amorphous In-Ga oxide (In:Ga = 2:1), In atom (bonded to 6 O; 3.84 Å from the defect) at interstitial H (charge +1; as a hydroxyl; nearest metals Ga at 2.2 Å, Ga at 2.5 Å, In at 2.7 Å, In at 2.8 Å and Ga at 2.8 Å); r2SCAN (remark: such values missed their lab check, which had only other elements; a learned potential made the glass); quadrupole coupling constant C_Q of ¹¹⁵In 192 MHz; quadrupolar asymmetry 0.79
amorphous oxide of In and Zn in the atomic ratio 5:1, In atom (bonded to 5 O; 3.66 Å from the defect) at an O vacancy (charge +2; the missing O was bonded to 3 In; nearest metals In at 2.3 Å, In at 2.5 Å, In at 2.8 Å, In at 3.2 Å and In at 3.2 Å); r2SCAN (remark: such values missed their lab check, which had only other elements; a learned potential made the glass); quadrupole coupling constant C_Q of ¹¹⁵In 216 MHz; quadrupolar asymmetry 0.46